Simulation summary

Within r2SCAN, Rh$_3$PrB$_2$ (P6/mmm, No. 191) is found to have a resistivity at 300 K of 36 μΩ cm.
The Ru 3d photoelectron line of Mo$_2$RuB$_2$ (Pnnm, orthorhombic) (reference: ruthenium, in space group 194) was studied in r2SCAN, where its binding energy from the Fermi level equals 280.03 eV, its binding energy shift equals 0.03 eV, its initial state part of the shift equals 0.03 eV and its screening part of the shift equals 0.00 eV.
Within r²SCAN+rVV10, SrLa$_2$Se$_4$ (I$\bar{4}$2d, tetragonal) is found to have a rms displacement along one axis at 0 K (Sr) of 0.043 Å, a rms displacement along one axis at 0 K (La) of 0.037 Å and a rms displacement along one axis at 0 K (Se) of 0.043 Å.
NaBS$_2$O$_8$ (P2/c, monoclinic) was studied in r2SCAN, where its electronic permittivity equals 2.21, its ionic permittivity equals 2.47, its refractive index equals 1.49, its birefringence equals 0.067, its reflectance below the gap equals 0.038 and its electronic polarisability equals 10.5 Å³ per formula unit.
Co$_2$GeO$_4$ (R$\bar{3}$m, rhombohedral) was studied in r²SCAN+U, where its energy above hull equals 0.0 meV/atom and its density equals 5.84 g/cm³.
Y$_3$ScO$_6$ (Ia$\bar{3}$, cubic) (at 300 kelvin) was studied in r2SCAN, where its frequency below which heat is carried (50%) equals 64 cm-1 and its frequency below which heat is carried (90%) equals 145 cm-1.
Within r²SCAN+rVV10 and r²SCAN, Nb3TeI7 (P3m1) is found to have an elastic constant (C11) of 89.2 GPa, an elastic constant (C12) of 23.5 GPa, an elastic constant (C13) of 8.1 GPa, an elastic constant (C33) of 32.2 GPa, an elastic constant (C44) of 8.5 GPa and an elastic constant (C14) of 1.5 GPa.
Within r²SCAN+U, CaNi$_2$(PO$_4$)$_2$ (C2/c, monoclinic) (remark: without LO-TO splitting) is found to have a top optical phonon of 1163 cm⁻¹.
ZnNiGaO$_4$ (C2/c, monoclinic) (at 300 kelvin) was studied in r²SCAN+U, where its frequency below which heat is carried in 100 nm grains (50%) equals 98 cm-1 and its frequency below which heat is carried in 100 nm grains (90%) equals 239 cm-1.
Ga4SnS7 (Pc) was studied in r2SCAN (remark: signs depend on the cell's orientation), where its second-harmonic coefficient (d33) equals 15.0 pm/V, its second-harmonic coefficient (d32) equals -5.48 pm/V, its second-harmonic coefficient (d31) equals -5.15 pm/V, its second-harmonic coefficient (d13) equals 1.58 pm/V, its second-harmonic coefficient (d11) equals -0.47 pm/V and its second-harmonic coefficient (d12) equals -0.09 pm/V.
Pd$_6$AlSe$_2$ (I4mm, tetragonal) was studied in r2SCAN, where its superconducting gap equals 0.11 meV, its London penetration depth equals 83 nm, its coherence length equals 470 nm, its Sommerfeld coefficient with phonon enhancement equals 13 mJ/(K² mol of formula units), its states of both spins at Fermi level equals 0.42 per eV per atom and its plasma energy equals 2.9 eV.
Sc$_2$BC$_2$ (I4/mmm, tetragonal) was studied in r2SCAN, where its plasma energy (a) equals 2.9 eV and its plasma energy (c) equals 5.2 eV.
Within HSE06 + spin-orbit coupling, n-type conduction in Al$_2$MoO$_6$ (P4$_2$/mnm, tetragonal) is found to have a Seebeck coefficient at 300 K (doping 1e+18 per cm³) of -518 μV/K, a Seebeck coefficient at 300 K (doping 1e+19 per cm³) of -321 μV/K, a Seebeck coefficient at 300 K (doping 1e+20 per cm³) of -140 μV/K and a Seebeck coefficient at 300 K (doping 1e+21 per cm³) of -41 μV/K.
Mn$_2$HfSe$_6$ (C2/m, monoclinic) (at 300 kelvin) was studied in r²SCAN+rVV10, where its median speed (heat carriers along the best direction) equals 1.7 km/s and its median lifetime (heat carriers along the best direction) equals 18 ps.
Within r2SCAN, Ba4GaTaO8 (Cmmm) is found to have an energy of formation of -3.0 eV per atom.
Within r²SCAN+U, the F 1s photoelectron line of NiMnF$_6$ (R$\bar{3}$, rhombohedral) is found to have a binding energy from the valence band top of 681.79 eV.
Ba$_2$Bi$_2$Si$_4$O$_{13}$ (C2/c, monoclinic) was studied in r2SCAN, where its highest phonon frequency equals 1094 cm-1, its highest longitudinal phonon frequency at gamma equals 1094 cm-1, its mean phonon frequency equals 418 cm-1, its Debye temperature of the mean phonon frequency equals 803 K, its widest phonon gap equals 105 cm-1 and its zero point energy equals 77.8 meV/atom.
InSbSe (Cm) (at 600 K) was studied in r²SCAN+rVV10, where its median free path (heat carriers) equals 23 nm, its median speed (heat carriers) equals 1.6 km/s and its median lifetime (heat carriers) equals 13 ps.
Holes in orthorhombic MgGeN$_2$ was studied in HSE06 + spin-orbit coupling, where its Seebeck coefficient at 300 K (doping 1e+18 per cm³) equals 535 μV/K, its Seebeck coefficient at 300 K (doping 1e+19 per cm³) equals 340 μV/K, its Seebeck coefficient at 300 K (doping 1e+20 per cm³) equals 165 μV/K and its Seebeck coefficient at 300 K (doping 1e+21 per cm³) equals 73 μV/K.
SmOBr (P4/nmm, tetragonal) was studied in r²SCAN+rVV10, where its nearest neighbours (Sm–O) equals 2.29 Å and its nearest neighbours (Sm–Br) equals 3.20 Å.
Pd$_2$SnO$_6$ (C2/m, monoclinic) (at 300 kelvin) was studied in r²SCAN+rVV10, where its median speed (heat carriers along the worst direction) equals 1.3 km/s and its median lifetime (heat carriers along the worst direction) equals 43 ps.
Within r2SCAN, Hf2Pd2GaSb (I-42d) (at 600 K) is found to have a frequency below which heat is carried in 100 nm grains (50%) of 61 cm-1 and a frequency below which heat is carried in 100 nm grains (90%) of 130 cm-1.
BaErCuSe3 (Cmcm) was studied in r²SCAN+rVV10, where its isochoric specific heat at 298 K equals 0.239 J/(g K).
Holes in AgHfVO5 (C2/c) was studied in HSE06 + spin-orbit coupling (remark: The holes are so heavy that they may hop rather than move in bands, which the calculation assumes), where its highest power factor over relaxation time (300 K) equals 11 ×10¹⁰ W/(m K² s), its highest power factor over relaxation time (600 K) equals 12 ×10¹⁰ W/(m K² s) and its highest power factor over relaxation time (900 K) equals 11 ×10¹⁰ W/(m K² s).